Computed values

Ba$_{4}$TlCdSn$_{2}$ (R$\bar{3}$m)
functional: GGA-PBE
density: 5.927 g cm⁻³
mean nearest-neighbour (NN) spacing: 3.670 Å
lattice parameter a: 6.022 Å
c: 29.54 Å
avg. NN distance at the Tl site (8 neighbors): 3.706 Å